First-principles data

## monoclinic InGaZnO4 in P2/m, no. 10, Li–Zn defect pair (Li_Zn–Zn_Ga), Ga and Zn ordered in rows, charge +1, spin 3/2, about C1 symmetry, nucleus: Zn with 5 O at 1.94 to 2.20 Å, part of the defect, 5.18 Å from the atom with the most spin
r2SCAN on HSE06 geometries results
remark: the sign means little, as η is near 1
⁶⁷Zn quadrupolar coupling constant C_Q: -12.3 MHz

## wurtzite ZnO in P63mc, N on O's site next to S on O's site, charge +2, spin 1/2, about C1 symmetry, nucleus: Zn with 2 O at 1.85 to 1.86 Å, 1 N at 2.07 Å and 1 S at 2.38 Å, 2.07 Å from the atom with the most spin
HSE06 results
⁶⁷Zn quadrupolar coupling constant C_Q: 55.3 MHz
EFG asymmetry (V_xx − V_yy)/V_zz: 0.86
atomic spin population (Voronoi partitioning): 0.050 electrons
integrated s spin density inside the atomic PAW sphere: -0.002 electrons
site-projected net spin of p character (PAW sphere): 0.015 electrons
N_d↑ − N_d↓ in the atom's PAW sphere: 0.021 electrons

## alpha-Al2O3 in R-3c, Zn on Al's site next to interstitial H, charge -1, spin 1/2, about C3 symmetry, nucleus: Zn with 1 H at 1.77 Å and 6 O at 1.99 to 2.15 Å, part of the defect, 1.77 Å from the atom with the most spin
DD-PBE0 on HSE06 geometries results
remark: this charge is never the stable one
⁶⁷Zn quadrupolar coupling constant C_Q: 3.13 MHz
atomic spin population (Voronoi partitioning): 0.025 electrons

## monoclinic Ga2O3, Li–Zn defect pair (Li_Ga–Zn_Ga), charge 0, spin 1/2, on the Ga site with 4 O at a mean 1.84 Å and the Ga site with 4 O at a mean 1.84 Å, about C1 symmetry, nucleus: Zn with 4 O at 1.87 to 2.13 Å, part of the defect, 3.2 Å from the atom with the most spin
r2SCAN on HSE06 geometries results
⁶⁷Zn quadrupolar coupling constant C_Q: 34.9 MHz
atomic spin population (Voronoi partitioning): 0.003 electrons

## rutile GeO2, Zn on the Ge site (Zn_Ge), charge -1, spin 1/2, about D2h symmetry, nucleus: Zn with 6 O at 1.95 to 2.02 Å, part of the defect and with the most spin
DD-PBE0 on HSE06 geometries results
⁶⁷Zn quadrupolar coupling constant C_Q: -41.5 MHz
atomic spin population (Voronoi partitioning): 0.190 electrons